First-principles data

ErAlB2O6 in R-3 was studied in PBEsol, where its c44 equals 71.82 GPa, its highest spin moment of any atom equals 2.846 Bohr magnetons, its Voigt-Reuss-Hill Poisson ratio ν_VRH equals 0.296, its longitudinal sound speed in the polycrystalline material equals 7.313 km/s, its polycrystalline transverse sound velocity equals 3.935 km/s and its Θ_D (elastic) equals 614.2 K.

Within SevenNet-0 (machine-learned potential), CrRu2ZnN in No. 123 is found to have a c44 of 26.25 GPa, a Voigt-Reuss-Hill Poisson ratio ν_VRH of 0.438, a longitudinal sound speed in the polycrystalline material of 6.253 km/s, a polycrystalline transverse sound velocity of 2.082 km/s and a Θ_D (elastic) of 302.5 K.

Within MACE-MPA-0 (machine-learned potential), Hf5Au3 in P4/mmm is found to have a c44 of 80.48 GPa, a Voigt-Reuss-Hill Poisson ratio ν_VRH of 0.338, a longitudinal sound speed in the polycrystalline material of 3.707 km/s, a polycrystalline transverse sound velocity of 1.833 km/s and a Θ_D (elastic) of 225.1 K.

Within MACE-MPA-0 (machine-learned potential), BeCdHgSe3 in No. 156 is found to have a c44 of 13.76 GPa, a Voigt-Reuss-Hill Poisson ratio ν_VRH of 0.363, a longitudinal sound speed in the polycrystalline material of 3.430 km/s, a polycrystalline transverse sound velocity of 1.591 km/s and a Θ_D (elastic) of 180.5 K.

Within PET-OMat-S (machine-learned potential), Mo2Co3Si in No. 194 (in the unit cell of Mn2Co3Si) is found to have a c44 of 124.7 GPa, a Voigt-Reuss-Hill Poisson ratio ν_VRH of 0.257, a longitudinal sound speed in the polycrystalline material of 6.850 km/s, a polycrystalline transverse sound velocity of 3.920 km/s and a Θ_D (elastic) of 567.8 K.

Within SevenNet-0 (machine-learned potential), EuCu4P3 in No. 123 is found to have a c44 of 37.32 GPa, a Voigt-Reuss-Hill Poisson ratio ν_VRH of 0.343, a longitudinal sound speed in the polycrystalline material of 4.239 km/s, a polycrystalline transverse sound velocity of 2.071 km/s and a Θ_D (elastic) of 280.0 K.

Within PBEsol, B2 AlY is found to have a c44 of 70.79 GPa and a Voigt-Reuss-Hill Poisson ratio ν_VRH of 0.265.

Within PET-OMAD-S (machine-learned potential), Cd2Zn5Te7 in No. 160 is found to have a c44 of 17.47 GPa, a Voigt-Reuss-Hill Poisson ratio ν_VRH of 0.309, a longitudinal sound speed in the polycrystalline material of 3.535 km/s, a polycrystalline transverse sound velocity of 1.858 km/s and a Θ_D (elastic) of 199.7 K.

Within PET-MAD-S 1.6 (machine-learned potential), CdLi5 in No. 189 is found to have a c44 of 8.22 GPa, a Voigt-Reuss-Hill Poisson ratio ν_VRH of 0.265, a longitudinal sound speed in the polycrystalline material of 3.930 km/s, a polycrystalline transverse sound velocity of 2.222 km/s and a Θ_D (elastic) of 278.1 K.

Nb4Ag in No. 87 (in the unit cell of Mo4Ag) was studied in SevenNet-l3i5 (machine-learned potential), where its c44 equals 53.36 GPa, its Voigt-Reuss-Hill Poisson ratio ν_VRH equals 0.407, its longitudinal sound speed in the polycrystalline material equals 5.224 km/s, its polycrystalline transverse sound velocity equals 2.073 km/s and its Θ_D (elastic) equals 275.7 K.

Within rVV10, BiSb5Te9 in No. 156 is found to have a c44 of 26.71 GPa and a Voigt-Reuss-Hill Poisson ratio ν_VRH of 0.255.

Cd2Al2O5 in No. 160 was studied in MACE-MPA-0 (machine-learned potential), where its c44 equals 26.65 GPa, its Voigt-Reuss-Hill Poisson ratio ν_VRH equals 0.393, its longitudinal sound speed in the polycrystalline material equals 5.707 km/s, its polycrystalline transverse sound velocity equals 2.397 km/s and its Θ_D (elastic) equals 351.6 K.

Within EAM (force field), Pd4Ni in No. 139 is found to have a c44 of 73.38 GPa, a Voigt-Reuss-Hill Poisson ratio ν_VRH of 0.373, a longitudinal sound speed in the polycrystalline material of 4.633 km/s, a polycrystalline transverse sound velocity of 2.082 km/s and a Θ_D (elastic) of 289.3 K.

Within LDA, Pb2SnSiP4 in No. 82 (remark: doubtful: it relaxed to a cell whose proportions differ from the given one's by over 8%) is found to have a c44 of 16.35 GPa.

Within MACE-MPA-0 (machine-learned potential), Y3NiAg2 in No. 123 is found to have a c44 of 25.49 GPa, a Voigt-Reuss-Hill Poisson ratio ν_VRH of 0.322, a longitudinal sound speed in the polycrystalline material of 3.951 km/s, a polycrystalline transverse sound velocity of 2.025 km/s and a Θ_D (elastic) of 238.3 K.

ZnZrO3 in No. 161 (in the unit cell of ZnTiO3) was studied in PET-OMat-S (machine-learned potential), where its c44 equals 73.72 GPa, its Voigt-Reuss-Hill Poisson ratio ν_VRH equals 0.383, its longitudinal sound speed in the polycrystalline material equals 7.355 km/s, its polycrystalline transverse sound velocity equals 3.205 km/s and its Θ_D (elastic) equals 489.8 K.